Computed values

the reaction HCHO* → HCO* + H* on Hf/N-terminated HfN(100) was studied in harmonic transition-state theory on optB88-vdW//rev-vdW-DF2 (remark: the same calculation in rev-vdW-DF2 missed its lab check on barriers; the program warned about an electronic state), where its base-10 logarithm of the forward reaction rate constant in s⁻¹ at 200 °C equals 3.2, its base-10 logarithm of the forward reaction rate constant in s⁻¹ at 300 °C equals 4.9, its base-10 logarithm of the forward reaction rate constant in s⁻¹ at 400 °C equals 6.1, its log10 of the reverse rate coefficient in s⁻¹ per surface site at 300 °C, for unit coverages of the reacting species equals 8.1 and its base-10 logarithm of the reactive sticking coefficient at 300 °C equals 0.0.

the reaction CH3CH(CH3)NCHCHO* + O* → CH3CH(CH3)NCHCO* + OH* on Ni(111) was studied in harmonic transition-state theory on optB88-vdW//rev-vdW-DF2 (remark: the same calculation in rev-vdW-DF2 missed its lab check on barriers), where its log10 of the site-normalized forward rate constant in s⁻¹ at unit coverages, 200 °C equals 1.2, its log10 of the site-normalized forward rate constant in s⁻¹ at unit coverages, 300 °C equals 3.3, its log10 of the site-normalized forward rate constant in s⁻¹ at unit coverages, 400 °C equals 4.8 and its log10 of the reverse rate coefficient in s⁻¹ per surface site at 300 °C, for unit coverages of the reacting species equals 2.2.

Within harmonic transition-state theory on optB88-vdW//rev-vdW-DF2, CHCO* → CH* + CO* on Mo(110) (remark: the same calculation in rev-vdW-DF2 missed its lab check on barriers) is found to have a base-10 logarithm of the forward reaction rate constant in s⁻¹ at 200 °C of 5.8, a base-10 logarithm of the forward reaction rate constant in s⁻¹ at 300 °C of 7.1, a base-10 logarithm of the forward reaction rate constant in s⁻¹ at 400 °C of 8.1 and a log10 of the reverse rate coefficient in s⁻¹ per surface site at 300 °C, for unit coverages of the reacting species of 3.4.

Mo(NH2)(CO)* dissociation to Mo(CO)* + NH2* on β-Mo2N(001) (Mo/N termination) was studied in harmonic transition-state theory on r2SCAN+rVV10//rev-vdW-DF2 (remark: the same calculation in rev-vdW-DF2 missed its lab check on barriers), where its base-10 logarithm of the forward reaction rate constant in s⁻¹ at 200 °C equals 1.2, its base-10 logarithm of the forward reaction rate constant in s⁻¹ at 300 °C equals 3.3, its base-10 logarithm of the forward reaction rate constant in s⁻¹ at 400 °C equals 4.8 and its log10 of the reverse rate coefficient in s⁻¹ per surface site at 300 °C, for unit coverages of the reacting species equals 10.0.